Crystal; System; Method; Remark; Result
initially bare Si(100), with buckled dimers (p(2×2)), then modified (added HBr: 6.8 per nm²); recoil ejection of Br from the surface, kick along the outward normal to the Br atom, which has 1 Br-Si bond to the surface and is outermost, 1.18 nm² cell at 0 K, one trajectory after a recoil of 4.076 eV, the departing fragment being the kicked atoms with any ligands that hung on them, less any that have broken away; r2SCAN molecular dynamics; may be off, as the trajectory didn't conserve energy well; "kinetic energy of the departing fragment along the normal (at 583.79 fs) 0.16 eV; kinetic energy of the departing fragment along the normal (at 823.59 fs) 0.07 eV"
HF-modified monoclinic HfO₂(1̄11) (0.8 HF/nm², starting from the bare surface); recoil ejection of HfF from the surface, Hf at z_top − 1.71 Å (z_top = highest atom), HfF kicked as one unit along the outward normal with its shared ligands, bonded to the surface via 6 Hf-O and 1 F-Hf, A = 1.31 nm², T = 0 K, 16.88 eV recoil, single trajectory, fragment = kicked atoms + ligands that went with them − any that came off; r2SCAN molecular dynamics; may be off, as the trajectory didn't conserve energy well; "kinetic energy of the departing fragment along the normal (at 162.01 fs) 1.06 eV; kinetic energy of the departing fragment along the normal (at 229.96 fs) 0.38 eV; kinetic energy of the departing fragment along the normal (at 333.13 fs) 0.18 eV"
α-quartz SiO2(10-10) with 7.6 vicinal silanols per nm²; recoil ejection of Si(OH) from the surface, centre-of-mass kick of 26.13 eV on Si(OH) along the outward normal, anchored by 3 Si-O bonds, Si 1.35 Å under the highest atom, 1.31 nm² cell, 0 K, one trajectory, fragment defined as the kicked atoms plus attached ligands, excluding any that came off; r2SCAN molecular dynamics; -; "kinetic energy of the departing fragment along the normal (at 5.13 fs) 23.28 eV; kinetic energy of the departing fragment along the normal (at 10.42 fs) 18.24 eV; kinetic energy of the departing fragment along the normal (at 17.06 fs) 13.02 eV; kinetic energy of the departing fragment along the normal (at 23.34 fs) 9.95 eV; kinetic energy of the departing fragment along the normal (at 32.02 fs) 6.70 eV; kinetic energy of the departing fragment along the normal (at 42.38 fs) 3.76 eV"
clean W(110) + 10.6 H/nm²; recoil ejection of WH from the surface, whole WH group kicked away from the surface along its normal, ligands shared with neighbours included, 10 W-W, 2 W-H and 2 H-W surface bonds, W 1.06 Å below the topmost atom, 0.85 nm² slab cell at 0 K, single trajectory, 11.46 eV recoil, fragment = kicked atoms and clinging ligands, less whatever has broken away; r2SCAN molecular dynamics; -; "kinetic energy of the departing fragment along the normal (at 16.19 fs) 9.94 eV; kinetic energy of the departing fragment along the normal (at 31.59 fs) 8.06 eV; kinetic energy of the departing fragment along the normal (at 50.38 fs) 6.33 eV; kinetic energy of the departing fragment along the normal (at 70.54 fs) 4.47 eV; kinetic energy of the departing fragment along the normal (at 96.57 fs) 2.92 eV; kinetic energy of the departing fragment along the normal (at 129.9 fs) 1.73 eV"
rearranged form of amorphous Al2O3 with F, then modified (O replaced by 2 F: 1.8 per nm²); recoil ejection of AlF from the surface, kick along the outward normal to the group AlF as a whole, which has 1 Al-O and 3 Al-F bonds to the surface and whose Al lies 1.46 Å below the highest atom, 1.11 nm² cell at 0 K, one trajectory after a recoil of 13.15 eV, the departing fragment being the kicked atoms with any ligands that hung on them, less any that have broken away; r2SCAN molecular dynamics; a learned potential made the glass; "kinetic energy of the departing fragment along the normal (at 100.76 fs) 1.45 eV; kinetic energy of the departing fragment along the normal (at 121.87 fs) 1.10 eV"
OH-bearing amorphous InGaZnO₄ in reconstructed form, with HF added at 5.2 per nm²; recoil ejection of ZnF from the surface, 10.98 eV recoil along the outward surface normal applied to ZnF as a unit, bridging ligands included, 3 Zn-O, 1 Zn-F and 1 F-Zn surface bonds, Zn 3.80 Å beneath the topmost atom, 1.16 nm² supercell, T = 0 K, single MD trajectory, fragment taken as the kicked atoms with any ligands carried along, less any that detached; r2SCAN molecular dynamics; "may be off, as the trajectory didn't conserve energy well; a learned potential made the glass"; "kinetic energy of the departing fragment along the normal (at 10.3 fs) 10.12 eV; kinetic energy of the departing fragment along the normal (at 22.3 fs) 8.14 eV; kinetic energy of the departing fragment along the normal (at 34.3 fs) 6.34 eV; kinetic energy of the departing fragment along the normal (at 48.05 fs) 4.90 eV; kinetic energy of the departing fragment along the normal (at 64.29 fs) 3.78 eV; kinetic energy of the departing fragment along the normal (at 80.79 fs) 3.04 eV"